{"formula": "palladium silicide (Pd5Si)", "sg": "Cmmm, orthorhombic", "xc": "PET-MAD-S 1.6 (machine-learned potential)", "lowest optical phonon at the zone centre (negative if imaginary) [cm⁻¹]": -88.52}
{"formula": "titanium molybdenum magnesium carbide (TiMoMgC)", "sg": "P6_3mc, hexagonal", "xc": "PBEsol+DMFT", "largest lasting moment of a d shell in the paramagnet [μB]": 0.108, "largest instantaneous moment of a d shell [μB]": 1.758, "mass enhancement of the quasiparticles": 1.111}